Computed values

| compound | space group | system | functional | remark | result |
|---|---|---|---|---|---|
| In1 K1 S3 | Cmc2₁, #36 | - | HSE06 hybrid DFT | - | theoretical VBM–CBM gap 1.29 eV |
| C1 Si6 Sn3 | Imm2, #44 | +2% isotropic strain within the (001) plane | HSE12s | - | electronic DOS in a window of about ±0.2 eV centered on the Fermi energy 0.093 states/eV per atom; strain energy 7.716 meV per atom; average in-plane stress (tensile positive) 2.858 GPa |
| Ga2 Ru1 V5 | P4̄m2, #115 | - | DFT (PBEsol) | - | theoretical VBM–CBM gap 0.00 eV |
| Ba6ZrSe6S2 | I4/mmm | - | DFT (PBEsol) | - | aggregate compressional wave velocity V_P 3.855 km/s; polycrystalline transverse sound velocity 2.188 km/s; θ_D from elastic constants 222.3 K |
| La1 N1 Rh2 Si2 | I4/mmm, #139 | - | r2SCAN meta-GGA | - | ρ 7.244 g cm⁻³; nearest-neighbor distance averaged over all atoms 2.121 Å; unit cell dimension a 4.027 Å; c lattice constant 11.73 Å; ⟨d⟩ from the Rh site to its 4 NNs 2.346 Å |
| Heusler HfPd₂Sn | Fm3̄m, #225 | - | DFT (PBEsol) | - | formation energy per atom -0.74 eV/atom |
| post-perovskite CaRuO₃ | - | - | r2SCAN meta-GGA | doubtful: a missing or small moment may come from starting with too little spin, or none | electronic DOS in a window of about ±0.2 eV centered on the Fermi energy 0.558 states/eV per atom |
| C1 In1 O1 Sc1 | R3̄m, #166 | - | HSE06 hybrid DFT | - | theoretical VBM–CBM gap 0.65 eV |